Hg2As3P (P212121), temperature: 600, bands: hse06, carriers: holes, doping: 19 by strained cells' stresses (r2SCAN) => longitudinal elastic modulus (AMSET input) 83 GPa
Cu1 Ga1 Sb2 (Pca2₁) by r2SCAN+rVV10 => bulk elastic modulus 61 GPa
Cd3 In1 K1 Te5 (P2₁3) by HSE06 hybrid DFT => enthalpy of formation -0.57 eV per atom
Al1 Mn1 Si1 (Fdd2) by HSE06 with spin-orbit coupling where it matters, at 300 K (remark: without spin-orbit coupling) => m*_DOS,e (HSE06) 1.05 mₑ
LHO pyrochlore, temperature: 300 by Boltzmann equation in the hybrid HSE06 => average κ_L at 300 K (HSE06, BTE) 2.50 W/m-K, lattice thermal conductivity along the least conductive direction at 300 K (BTE, HSE06) 2.50 W/m-K, HSE06 Boltzmann-transport lattice thermal conductivity anisotropy (highest/lowest direction) at 300 K 1.00, HSE06 mean relative line width of the phonon modes at 300 K from the Peierls-Boltzmann equation 5.14 %, relative coherence contribution to the lattice thermal conductivity at 300 K (BTE, HSE06) 23.69 %
Au1 In1 Sn1 Te4 (I-4), temperature: 900, bands: hse06, carriers: electrons, doping: 19 by AMSET without the carriers' screening of phonons (r2SCAN's bands fitted to HSE06's, with spin-orbit coupling) => inverse electron lifetime due to polar phonons in the impurity-free crystal at 900 K 53.6 per ps, AMSET thermopower at n = 10¹⁹ cm⁻³ and T = 900 K -276 μV K⁻¹
B6 Sc2 Zn1 (R-3m) by r2SCAN meta-GGA => bulk elastic modulus 185 GPa
As1 Ge1 Te1 (Pnna), temperature: 900, bands: hse06, carriers: electrons, doping: 19 by strained cells' stresses (r2SCAN) => longitudinal elastic modulus (AMSET input) 27 GPa
Sc3Zr2 (Cmcm), start: r²SCAN by G0W0@r2SCAN => hot-electron lifetime at 2 eV (G0W0) 3.7 fs, hot-electron inelastic mean free path at 2 eV calculated with G0W0 0.7 nm, hot-hole lifetime at 2 eV (G0W0) 1.7 fs, inelastic mean free path (IMFP) of 2 eV holes from G₀W₀ 0.5 nm, hot-electron inelastic mean free path at 5 eV calculated with G0W0 0.2 nm
Cs1 Ge1 Sb3 Sn2 (Pnma) by HSE06 hybrid DFT => calculated direct gap E_g^dir 0.79 eV, crystal density 5.18 g/cm³, energy above the convex hull of competing phases 24 meV per atom
hexagonal HfRuP by DFT (PBEsol) => bulk elastic modulus 240 GPa
Bi4 Hf3 Ir3 Lu1 Ni1 (R3m) by r2SCAN with the gap of HSE06, with independent particles => film k at 365 nm 2.18, thin-film refractive index (n) at λ = 365 nm 3.89
PtSeS (F-43m), start: r²SCAN, carriers: electrons by G0W0@r2SCAN, with spin-orbit coupling where it matters, averaged at 300 K, over all directions => mean effective mass of conduction electrons from one-shot GW 0.36 mₑ
Al4 Be6 C11 N4 Si8 (Cm) by r2SCAN+rVV10 => volume 9.4 Å^3/atom
In2PN (I-42d) by HSEsol => net magnetic moment μ 0.00 μB per atom
aluminium nitride (AlN) (F-43m), temperature: 300, grain: 20 by Boltzmann equation in r2SCAN+rVV10 => mean κ_lat at T = 300 K obtained by solving the phonon Boltzmann equation with r2SCAN force constants 321.52 W/m-K, smallest eigenvalue of the κ_L tensor at 300 K (r2SCAN-BTE) 321.52 W/m-K, lattice thermal conductivity anisotropy ratio κ_max/κ_min at 300 K (BTE, r2SCAN) 1.00, average phonon linewidth-to-frequency ratio at 300 K from the Boltzmann transport equation with r2SCAN 0.17 %, fraction of the phonon thermal conductivity carried by interband tunneling at 300 K (r2SCAN BTE) 0.58 %, orientationally averaged lattice contribution to the thermal conductivity for a crystallite size of 20 nm at 300 K (vdW-corrected r2SCAN) 40.1 W/m-K [expt.: AlN (wurtzite, P63mc): thermal conductivity 260 W/(m K)]
Hf19N18 (R-3) by r2SCAN meta-GGA => net magnetic moment μ 0.00 μB per atom
Au1 Bi1 Sb1 (P2₁3) by r2SCAN+rVV10 => bulk elastic modulus 81 GPa
C2 N2 Sc3 Zr1 (P4/mmm) by r2SCAN meta-GGA => net magnetic moment μ 0.00 μB per atom
LiAlGe7 (P-43m) by r2SCAN meta-GGA => net magnetic moment μ 0.00 μB per atom
nowackiite (Cu₆Zn₃As₄S₁₂) by r2SCAN+rVV10 => net magnetic moment μ 0.00 μB per atom
Cu3 Ge1 S4 (I-42m) by r2SCAN+rVV10 => enthalpy of formation -0.43 eV per atom
Cu1 Ir4 Li5 Sc4 Sn5 W1 (I-4) by r2SCANh => ε_∞ 17.06, lowest zone-center optical phonon frequency 94 cm⁻¹, wavenumber of the highest vibrational mode at the Brillouin zone center with TO–LO splitting 422 cm⁻¹
Al1 Li1 N28 Si13 W7 (R3) by HSE06 hybrid DFT => calculated band gap including spin-orbit coupling 2.87 eV